{"formula": "KInS", "sg": "P21/m", "xc": "RPA@r²SCAN", "formation energy from the elements [eV per atom]": -0.89}
{"formula": "Al2CuAgSe4", "sg": "I-4", "xc": "DFT (PBEsol)", "remark": "doubtful", "mean electronic dielectric constant ε∞": 8.002, "directionally averaged long-wavelength refractive index": 2.829}
{"formula": "ZnRh2Sc2", "sg": "Immm", "xc": "DFT (PBEsol)", "longitudinal acoustic velocity (polycrystalline average) [km/s]": 5.105, "vt (polycrystal) [km/s]": 2.322, "Debye temperature (elastic) [K]": 303.6}
{"formula": "Pb3S2Se", "sg": "P-3m1", "xc": "DFT (LDA)", "remark": "doubtful: the gap is so narrow that the bands may be inverted", "hole effective mass mh* harmonically averaged over directions [m_0]": 0.090}
{"formula": "GaInPAs", "sg": "P3m1", "case": "+1.6% biaxial strain in the (10-10) plane, other dimensions held", "xc": "DFT (r2SCAN)", "strain-induced change in total energy [meV/atom]": 6.361, "average of the two in-plane principal stresses (tension taken as positive) [GPa]": 2.531}
{"formula": "Sn9Si", "sg": "R3m", "case": "+3% biaxial strain in the (0001) plane, other dimensions held", "xc": "hybrid DFT (HSE06)", "electronic DOS in a window of about ±0.2 eV centered on the Fermi energy [states/eV per atom]": 0.045, "strain-induced change in total energy [meV/atom]": 20.07, "average of the two in-plane principal stresses (tension taken as positive) [GPa]": 2.974}
{"formula": "Zn3SnTe4", "sg": "I-42m", "xc": "B1WC", "calculated bandgap energy [eV]": 0.85}
{"formula": "Zn5HgS6", "sg": "P3m1", "xc": "DFT (PBEsol)", "remark": "without LO-TO splitting", "top zone-centre optical mode [cm^-1]": 339}